Calculated properties

Experiment gives In2O3 (Ia-3) an electron affinity of 4.45 eV. Calculations on a (010)-oriented surface of orthorhombic indium(III) oxide in Pbcn, #60 (8.3 Å thick layer) with DFT (r2SCAN) yield an electron affinity of 5.74 eV.
With r2SCAN+D3(BJ), we obtain for a freestanding sheet of rhombohedral indium monotelluride in R3m, #160 (3 layers thick) (remark: doubtful) an electron affinity of 3.97 eV.
Calculations on a (11-20)-oriented surface of rhombohedral KInS2 in R-3m, #166 (5.9 Å thick layer) with DFT (PBEsol) yield an electron affinity of 2.84 eV.
Calculations on a (100)-oriented surface of orthorhombic Si2CGe in Pmn2_1, #31 (10.1 Å thick layer) with DFT (r2SCAN) yield an electron affinity of 4.69 eV.
With vdW-DF-cx, we obtain for the (11-20) surface of LiAgCl2 in R3m (4.0 Å film) an electron affinity of 3.02 eV.
When ZrO2 (phase not stated) is measured, the electron affinity is 2.5 eV. With RPBE, we obtain for a (100)-oriented surface of ferroelectric orthorhombic zirconium dioxide (7.9 Å thick layer) an electron affinity of 3.43 eV.
With DFT (LDA), we obtain for a freestanding sheet of Si2Ge2H an electron affinity of 3.27 eV.
Calculations on a sheet of WMoSe4 in Cm (1 layer) with rev-vdW-DF2 yield an electron affinity of 3.93 eV.
With WC, we obtain for the (100) surface of anti-Ruddlesden–Popper Ca4As2O in I4/mmm (11.2 Å film) an electron affinity of 2.33 eV.
With DFT (PBEsol), we obtain for a (001)-oriented surface of monoclinic GeSiO4 in P2_1/c, #14 (9.4 Å thick layer) an electron affinity of 4.73 eV.
In experiments on the (110) surface of GaP (F-43m), the electron affinity is 3.45 eV (single crystal, (110) face, cleaved surface, approximate preliminary value, photoemission). Calculations on a (110)-oriented surface of gallium phosphide (7.7 Å thick layer) with PBE+D3(BJ) yield an electron affinity of 4.11 eV.
With HSEsol, we obtain for a (110) film of ScInN2 (about 9 Å thick ({100} on the underlying cubic axes), with Y for the outermost Sc) an electron affinity of 3.09 eV.
Calculations on a (010)-oriented surface of orthorhombic Mg2ZnO3 in Immm, #71 (8.5 Å thick layer) with DFT (PBEsol) yield an electron affinity of 2.55 eV.
With DFT (PBE), we obtain for the (110) surface of ScYN2 in P4/mmm (9.5 Å film) an electron affinity of 3.01 eV.
With DFT (PBEsol), we obtain for a (11-20)-oriented surface of rhombohedral CdInAlO4 in R3m, #160 (8.4 Å thick layer) an electron affinity of 4.80 eV.
In the lab, Na3Sb (hexagonal, P63/mmc) shows an electron affinity of 2.5 eV (n-type). Calculations on a (0001)-oriented surface of Na3As-type sodium antimonide (14.3 Å thick layer) with HSE06@PBE yield an electron affinity of 2.06 eV.